In$_3$GaS$_4$ (Cm, monoclinic) was studied in TPSSh, where its computed minimum direct band gap equals 1.584 eV.

Cd$_5$Be$_2$S$_6$Se (R3m, rhombohedral) was studied in PET-OMat-S+D3(BJ) (machine-learned potential), where its E$_{form}$ equals -0.68 eV atom⁻¹.

Ni$_5$Co$_2$Sn (I4/mmm, tetragonal) (at 10 GPa) was studied in GGA-PBEsol, where its relative volume change equals -4.322 %.

Within MS1, TiNiAl$_4$ (F222, orthorhombic) is found to have a DOS within ~0.2 eV of E$_F$ of 0.725 states/eV per atom.

WCo2Ni (P4/mmm) (+1.2% uniaxial strain along [001]) was studied in BLYP (remark: doubtful: the average over energy may be far from the value at the Fermi level itself, and can even change the other way), where its DOS within ~0.2 eV of E$_F$ equals 0.535 states/eV per atom.

W$_2$MoSe$_6$ (P$\bar{6}$m2, hexagonal) (at 0.5 GPa) was studied in r2SCAN+D3(BJ), where its average volume per atom equals 20.9 Å3/atom.

Within GGA-PBEsol, GaBN$_2$ (P$\bar{4}$m2, tetragonal) (+2% uniaxial strain along [110], other dimensions held) (remark: doubtful: the result may have an error that comes from the set-up or the analysis) is found to have a conduction-band effective mass of 0.46 mₑ.

V$_4$C$_2$InSn (P$\bar{6}$m2, hexagonal) (on the lattice of V4C2SnGe) was studied in MACE-MPA-0 (machine-learned potential), where its Hill-averaged shear modulus G$_H$ equals 93.79 GPa, its Young's modulus E in the Hill approximation equals 245.8 GPa, its elastic modulus C$_{11}$ equals 348.1 GPa, its elastic modulus C$_{12}$ equals 153.5 GPa, its elastic modulus C$_{13}$ equals 155.5 GPa and its elastic modulus C$_{33}$ equals 318.6 GPa.

Ag2Zn2F7 (C2/m) was studied in SevenNet-l3i5 (machine-learned potential) (remark: doubtful: it relaxed to a cell whose proportions differ from the given one's by over 8%), where its lowest optical phonon frequency at Γ (imaginary shown as negative) equals 42.87 cm-1.

Within HSE, Ba2SiO4 (P21/m) (-1.2% biaxial strain in the (100) plane) is found to have a conduction-band effective mass of 0.45 mₑ.

Within HSE, Sc$_2$FeAl$_4$Si$_2$ (I4/mmm, tetragonal) is found to have a DOS within ~0.2 eV of E$_F$ of 0.350 states/eV per atom, a Hill-averaged shear modulus G$_H$ of 63.93 GPa, a Young's modulus E in the Hill approximation of 160.0 GPa, an elastic modulus C$_{11}$ of 183.6 GPa, an elastic modulus C$_{12}$ of 73.32 GPa and an elastic modulus C$_{13}$ of 60.12 GPa.

Within Stillinger-Weber (force field), Cd5ZnS3Se3 (P3m1) is found to have an average volume per atom of 25.3 Å3/atom.

C$_{16}$H$_6$Cl$_2$N$_4$ (P2$_1$/c, monoclinic) (at 3 GPa) was studied in MS-PBEl, where its computed bandgap energy equals 1.39 eV.

Within r²SCAN, Ti$_2$TaSn (P4$_2$/mmc, tetragonal) is found to have an average volume per atom of 18.1 Å3/atom.

Within MACE-MPA-0 (machine-learned potential), YLuSi$_2$O$_7$ (C2, monoclinic) is found to have a Hill-averaged shear modulus G$_H$ of 63.67 GPa, a Young's modulus E in the Hill approximation of 166.1 GPa, a ν (Hill average) of 0.305, a v$_L$ (polycrystal) of 6.737 km s⁻¹, a shear sound speed (polycrystalline) of 3.571 km s⁻¹ and a Debye temperature Θ$_D$ from the average sound velocity of 504.5 K.

Within r²SCAN, Pd$_7$Ge$_2$Si$_2$ (P3m1, trigonal) is found to have a DOS within ~0.4 eV of E$_F$ of 0.307 states/eV per atom.

HgPbZn$_2$S$_3$Se (Cm, monoclinic) was studied in TASK, where its computed bandgap energy equals 2.18 eV.

Within HSE, VCr (Imma) is found to have a DOS within ~0.2 eV of E$_F$ of 0.488 states/eV per atom, a mean magnitude of the group velocity on the Fermi surface of 5.799 10⁵ m/s, a Hill-averaged shear modulus G$_H$ of 92.25 GPa, a Young's modulus E in the Hill approximation of 246.1 GPa, a ν (Hill average) of 0.334 and a v$_L$ (polycrystal) of 7.207 km s⁻¹.

Within GGA-PBEsol, ScAl3N4 (R3m) (-0.75% biaxial strain in the (11-20) plane) (remark: doubtful) is found to have a conduction-band effective mass of 0.99 mₑ.

Within DD-RSH-CAM, C$_4$Cl$_3$CoO$_4$Ge (R3, rhombohedral) (at 2 GPa) is found to have a computed bandgap energy of 6.79 eV.

CsPdAu$_3$C$_6$N$_6$ (P312, trigonal) was studied in DFT-LDA (remark: doubtful: it includes the strain energy of another functional's geometry), where its E$_{form}$ equals 0.39 eV atom⁻¹.

Lu$_2$SSe$_2$ (C2, monoclinic) was studied in GGA-PBEsol (remark: doubtful: it relaxed to a cell whose proportions differ from the given one's by over 8%), where its computed bandgap energy equals 0.95 eV.

RbNiO$_6$I (P312, trigonal) (at 6 GPa) was studied in revTPSS, where its computed minimum direct band gap equals 1.514 eV.

Within AM05, Cu$_5$Sn (Cmmm, orthorhombic) (on the lattice of Ni5Sn) is found to have a DOS within ~0.2 eV of E$_F$ of 0.271 states/eV per atom.

BaSn2Te3 (P-3m1) (+2.4% uniaxial strain along [0001]) was studied in HSE, where its a-axis length equals 4.607 Å, its unit cell dimension c equals 23.60 Å, its crystal density equals 5.798 g cm⁻³, its mean distance to the closest neighbouring atom equals 3.272 Å, its shortest Te nearest-neighbour distance equals 3.226 Å and its d$_{max}$ from Te to its first coordination shell equals 3.472 Å.

Within MACE-MPA-0 (machine-learned potential), Co3Rh3Pt2 (Pmm2) is found to have a Hill-averaged shear modulus G$_H$ of 103.0 GPa, a Young's modulus E in the Hill approximation of 269.2 GPa, a ν (Hill average) of 0.306, a v$_L$ (polycrystal) of 5.255 km s⁻¹, a shear sound speed (polycrystalline) of 2.777 km s⁻¹ and a Debye temperature Θ$_D$ from the average sound velocity of 387.2 K.

YAlC (Cmcm, orthorhombic) was studied in GGA-PBEsol, where its lowest optical phonon frequency at Γ (imaginary shown as negative) equals 158.3 cm-1.

TaNi$_7$ (P$\bar{6}$m2, hexagonal) was studied in EAM (force field), where its elastic modulus C$_{44}$ equals 60.86 GPa, its ν (Hill average) equals 0.311, its v$_L$ (polycrystal) equals 5.200 km s⁻¹, its shear sound speed (polycrystalline) equals 2.723 km s⁻¹ and its Debye temperature Θ$_D$ from the average sound velocity equals 401.6 K.

Within GGA-PBEsol, BaSnBi$_2$ (Cmcm, orthorhombic) (+2% biaxial strain in the (100) plane) is found to have a DOS within ~0.2 eV of E$_F$ of 0.463 states/eV per atom, an E$_{strain}$ of 3.523 meV per atom and an average in-plane normal stress (+ tensile, − compressive) of 0.884 GPa.

Ta$_4$CrMo (Amm2, orthorhombic) was studied in TM, where its computed bandgap energy equals 0.00 eV.

Within GGA-PBEsol, Sr$_3$ZnO$_4$ (Pm$\bar{3}$m, cubic) is found to have an E$_{form}$ of -2.29 eV atom⁻¹.

SnGe$_5$N$_8$ (F$\bar{4}$3m, cubic) (on the lattice of SnSi5N8) was studied in rev-vdW-DF2, where its computed minimum direct band gap equals 2.858 eV.